At the DFT-r2SCAN level, RhAuZn4 (space group Immm) shows an imaginary part of the dielectric constant due to interband transitions at 3 eV of 13 and an imaginary part of the dielectric constant due to interband transitions at 5 eV of 8.9. At the DFT-r2SCAN level, Ag4Zn2Ga (space group Cmmm) shows an imaginary part of the dielectric constant due to interband transitions at 0.5 eV of 85, an imaginary part of the dielectric constant due to interband transitions at 0.75 eV of 44, an imaginary part of the dielectric constant due to interband transitions at 1 eV of 32, an imaginary part of the dielectric constant due to interband transitions at 1.25 eV of 25, an imaginary part of the dielectric constant due to interband transitions at 1.5 eV of 19 and an imaginary part of the dielectric constant due to interband transitions at 2 eV of 17. According to DFT-r2SCAN, HfNiRhAu (space group Pmmm) has an imaginary part of the dielectric constant due to interband transitions at 3 eV of 30 and an imaginary part of the dielectric constant due to interband transitions at 5 eV of 6.9. At the DFT-r2SCAN level, La2Sn5 (space group Cmmm) shows an imaginary part of the dielectric constant due to interband transitions at 0.5 eV of 121, an imaginary part of the dielectric constant due to interband transitions at 0.75 eV of 66, an imaginary part of the dielectric constant due to interband transitions at 1 eV of 51, an imaginary part of the dielectric constant due to interband transitions at 1.25 eV of 39, an imaginary part of the dielectric constant due to interband transitions at 1.5 eV of 29 and an imaginary part of the dielectric constant due to interband transitions at 2 eV of 22. According to DFT-r2SCAN, La5PdAg4 (space group P4/mmm) has an imaginary part of the dielectric constant due to interband transitions at 3 eV of 7.8 and an imaginary part of the dielectric constant due to interband transitions at 5 eV of 5.7. According to DFT-r2SCAN, Sr3Au2Zn2P4 (space group P-3m1) has an imaginary part of the dielectric constant due to interband transitions at 0.5 eV of 10, an imaginary part of the dielectric constant due to interband transitions at 0.75 eV of 5.8, an imaginary part of the dielectric constant due to interband transitions at 1 eV of 3.5, an imaginary part of the dielectric constant due to interband transitions at 1.25 eV of 3.0, an imaginary part of the dielectric constant due to interband transitions at 1.5 eV of 2.7 and an imaginary part of the dielectric constant due to interband transitions at 2 eV of 4.6. According to DFT-r2SCAN, Ga (gallium) (space group C2/m) has an imaginary part of the dielectric constant due to interband transitions at 3 eV of 9.7 and an imaginary part of the dielectric constant due to interband transitions at 5 eV of 1.8. At the DFT-r2SCAN level, YNiGa (space group P-62m) shows an imaginary part of the dielectric constant due to interband transitions at 3 eV of 15 and an imaginary part of the dielectric constant due to interband transitions at 5 eV of 6.3. At the DFT-r2SCAN level, La2PdGa3 (space group Fmmm) shows an imaginary part of the dielectric constant due to interband transitions at 0.5 eV of 72, an imaginary part of the dielectric constant due to interband transitions at 0.75 eV of 46, an imaginary part of the dielectric constant due to interband transitions at 1 eV of 25, an imaginary part of the dielectric constant due to interband transitions at 1.25 eV of 21, an imaginary part of the dielectric constant due to interband transitions at 1.5 eV of 17 and an imaginary part of the dielectric constant due to interband transitions at 2 eV of 13. According to DFT-r2SCAN, Sr2MgAg2 (space group C2/c) has an imaginary part of the dielectric constant due to interband transitions at 3 eV of 2.6 and an imaginary part of the dielectric constant due to interband transitions at 5 eV of 2.5. At the DFT-r2SCAN level, Ti5RuIr4 (space group P4/mmm) shows an imaginary part of the dielectric constant due to interband transitions at 0.5 eV of 61, an imaginary part of the dielectric constant due to interband transitions at 0.75 eV of 32, an imaginary part of the dielectric constant due to interband transitions at 1 eV of 23, an imaginary part of the dielectric constant due to interband transitions at 1.25 eV of 16, an imaginary part of the dielectric constant due to interband transitions at 1.5 eV of 15 and an imaginary part of the dielectric constant due to interband transitions at 2 eV of 17. According to DFT-r2SCAN, LaY2SnC (space group P4/mmm) has an imaginary part of the dielectric constant due to interband transitions at 3 eV of 15 and an imaginary part of the dielectric constant due to interband transitions at 5 eV of 7.7.